Calculated properties

[DFT (r2SCAN)] LuRuIrSn [F4̄3m]: density = 14.15 g/cm³, energy above competing phases = 46 meV/atom, cohesive energy = 5.87 eV/atom, states at Fermi level = 0.09 per eV per atom
[DFT-PBE] FeSnSe₂ [P3̄m1]: density = 4.98 g/cm³, energy above competing phases = 72 meV/atom, cohesive energy = 3.64 eV/atom